Simulation summary

amorphous form of InGaZnO$_{4}$, O atom (bonded to 2 Ga and 2 Zn; 2.75 Å from the defect) at an O vacancy holding two H (charge +2; as one H on metal and a hydroxyl; the missing O was bonded to 2 Ga and 1 Zn; nearest metals Ga at 2.0 Å, Zn at 2.1 Å, Ga at 2.5 Å, Ga at 3.1 Å and In at 3.4 Å) by HSE06 on r2SCAN geometries (remark: such values missed their lab check; a learned potential made the glass) → C_Q (e²qQ/h) of ¹⁷O 4.43 MHz